First-principles data

alpha-Al2O3 (R-3c), Hf on Al's site next to Y on Al's site
functional: HSE06 hybrid DFT
remark: some electrons of Hf_Al–Y_Al(-3) may be the host's own
net spin moment (charge -3): 0 μB

diamond cubic Si, (Al_Si–Sb_Si) defect complex
functional: HSE06 hybrid DFT
net spin moment (charge 0): 0 μB

HfO4Si (I41/amd, tetragonal), (B_Si–La_Hf) defect complex
functional: HSE06 hybrid DFT
net spin moment (charge 0): 0 μB
net spin moment (charge -1): 1 μB
net spin moment (charge -2): 0 μB

baddeleyite-type HfO2, (Ba_Hf–Si_Hf) defect complex
functional: HSE06 hybrid DFT
net spin moment (charge -2): 0 μB

wurtzite GaN (P63mc, hexagonal), (C_N–Cd_Ga) defect complex
functional: HSE06 hybrid DFT
net spin moment (charge +2): 0 μB
net spin moment (charge -1): 1 μB
net spin moment (charge -2): 0 μB

wurtzite AlN (P63mc, hexagonal), (Be_Al–V_Al) defect complex
functional: HSE06 hybrid DFT
remark: Be_Al–v_Al can rearrange into a lower defect; another spin is within 0.1 eV
net spin moment (charge 0): 0 μB
net spin moment (charge -1): 1 μB
net spin moment (charge -2): 0 μB

β-Ga2O3 (C2/m, monoclinic), (Al_Ga–V_Ga) defect complex
functional: HSE06 hybrid DFT
remark: Al_Ga–v_Ga can rearrange into a lower defect; another spin is within 0.1 eV
net spin moment (charge 0): 3 μB

α-quartz O2Si (P3221, trigonal), (Mg_Si–Li_i) defect complex
functional: HSE06 hybrid DFT
net spin moment (charge 0): 1 μB
net spin moment (charge -1): 0 μB

zincblende AsGa (F-43m, cubic), (Zn_Ga–V_Ga) defect complex
functional: HSE06 hybrid DFT
remark: the host may rearrange around Zn_Ga–v_Ga(-1); Zn_Ga–v_Ga can rearrange into a lower defect
net spin moment (charge -1): 1 μB

zincblende SZn (F-43m, cubic), (Na_Zn–V_Zn) defect complex
functional: HSE06 hybrid DFT
remark: the host may rearrange around Na_Zn–v_Zn(0); Na_Zn–v_Zn can rearrange into a lower defect
net spin moment (charge 0): 1 μB

m-O2Zr, (N_O–F_i) defect complex
functional: HSE06 hybrid DFT
remark: N_O–F_i(+3) can rearrange into a lower defect; the host may rearrange around N_O–F_i(+3); N_O–F_i can rearrange into a lower defect
net spin moment (charge +3): 1 μB

ordered Hf0.5Zr0.5O2 (Pc, monoclinic), (Ga_Hf–Y_Hf) defect complex, modeled as an ordered alloy
functional: HSE06 hybrid DFT
net spin moment (charge -1): 1 μB
net spin moment (charge -2): 0 μB